Crystal	Method	Result
tetragonal Ba2PbO4(001) on top of rock-salt MgO(100)	r2SCAN+rVV10 with HSE06 band edges	valence-band edge of Ba2PbO4 above that of MgO -0.0657 eV; conduction-band edge of Ba2PbO4 above that of MgO -4.35 eV
trigonal Li2CeN2(0001) on top of rhombohedral GeSb2Te4(0001)	r2SCAN+rVV10 with HSE06 band edges	valence-band edge of Li2CeN2 above that of GeSb2Te4 -0.223 eV; conduction-band edge of Li2CeN2 above that of GeSb2Te4 2.23 eV
rhombohedral RbIO3(11-20) on top of tetragonal CuGaS2(110)	r2SCAN+rVV10 with HSE06 band edges	valence-band edge of RbIO3 above that of CuGaS2 -2.14 eV; conduction-band edge of RbIO3 above that of CuGaS2 -0.736 eV
hexagonal AlN(11-20) on top of cubic GaP(110)	r2SCAN+rVV10 with HSE06 band edges	valence-band edge of AlN above that of GaP -2.22 eV; conduction-band edge of AlN above that of GaP 1.21 eV